| formula | space group | method | remark | result |
|---|---|---|---|---|
| monoclinic ordered InSe0.5S0.5 | P2/m, #10 | DFT (PBEsol) | doubtful: it relaxed to a cell whose proportions differ from the given one's by over 8% | hole eff. mass (directional harmonic avg.) 0.284 m0; Hill-averaged shear modulus GH 20.05 GPa; modulus of elasticity (Hill average) 50.05 GPa; Poisson's ratio νH in the Hill approximation 0.248; speed of sound (longitudinal, polycrystalline) 3.208 km/s |
| cubic Br3PSr3 | Pm-3m, #221 | r²SCAN+SOC | - | hole eff. mass (directional harmonic avg.) 0.465 m0 |
| trigonal MgS4Se2Zn5 | P3m1, #156 | DFT (PBEsol) | - | hole eff. mass (directional harmonic avg.) 0.395 m0; Hill-averaged shear modulus GH 28.19 GPa; modulus of elasticity (Hill average) 74.46 GPa; C11 110.2 GPa; C12 52.56 GPa |
| trigonal BiFTe | P3m1, #156 | DFT-LDA | - | hole eff. mass (directional harmonic avg.) 0.433 m0 |
| BaSnSSe | Pmm2 | DFT (PBEsol) | - | hole eff. mass (directional harmonic avg.) 0.146 m0 |
| orthorhombic HfO8Si2Sn | Cmmm, #65 | DFT (PBEsol) | - | hole eff. mass (directional harmonic avg.) 1.538 m0; Hill-averaged shear modulus GH 130.9 GPa; modulus of elasticity (Hill average) 333.7 GPa; Poisson's ratio νH in the Hill approximation 0.275; speed of sound (longitudinal, polycrystalline) 7.969 km/s |
| cubic CaIn2O4 | Fd-3m, #227 | DFT (r2SCAN) | doubtful | hole eff. mass (directional harmonic avg.) 1.806 m0 |
| tetragonal ordered BeS0.5Te0.5 | I-42d, #122 | PBEsol+D3 | - | hole eff. mass (directional harmonic avg.) 0.549 m0 |
| cubic ordered In0.875Al0.125P | F-43m, #216 | TASK | - | hole eff. mass (directional harmonic avg.) 0.251 m0 |
| Mg2Zn2TeS3 | Cm | hybrid DFT (HSE06) | doubtful | hole eff. mass (directional harmonic avg.) 0.552 m0 |
| Sr3In4O9 | R3 | TASK | doubtful | hole eff. mass (directional harmonic avg.) 1.958 m0 |
| triclinic In2N5PSi2Sr2 | P1, #1 | DFT-LDA | doubtful | hole eff. mass (directional harmonic avg.) 1.789 m0 |
| tetragonal BeCN2 | I-4m2, #119 | DFT (PBEsol) | doubtful | hole eff. mass (directional harmonic avg.) 0.749 m0 |
| triclinic Br5H2In | P1, #1 | rVV10 | - | hole eff. mass (directional harmonic avg.) 1.012 m0; Hill-averaged shear modulus GH 5.14 GPa; modulus of elasticity (Hill average) 13.19 GPa; Poisson's ratio νH in the Hill approximation 0.282 |
| tetragonal AgBiBr2Cl4Fr2 | I4/mmm, #139 | r²SCAN+D3(BJ)-ATM | - | hole eff. mass (directional harmonic avg.) 0.386 m0; highest Γ-point phonon frequency of the simulation cell 255.0 cm^-1 |
| tetragonal I6K2Po | I4/m, #87 | DFT (r2SCAN) | doubtful | hole eff. mass (directional harmonic avg.) 0.924 m0 |